First-principles data

Q: What does r²SCAN give for Cu1 Rh2 Y2 (C2/c)?
A: The mean Y Bader volume is 15.6 Å3, the mean Rh Bader volume is 23.6 Å3 and the mean Cu Bader volume is 17.6 Å3.

Task: estimate the r²SCAN result for Al5 Co2 Ta1 (I4/mmm).
Answer: N(E_F) including spin-orbit coupling 0.14 per eV per atom and cohesive energy with SOC 4.77 eV atom⁻¹